Simulation summary

formula & functional & binding energy [eV] \\
\hline
three-coordinate oxygen vacancy neighboring tin and strontium in a 3 nm HfO$_{2}$ film with a 2.6 nm SiO$_{2}$ underlayer & HSE06 hybrid DFT & 2.71 \\